trigonal Er2CuGa3 in P3m1 | DFT (r2SCAN) (remark: 4f moments left out) | net spin moment: 0.00 μB/atom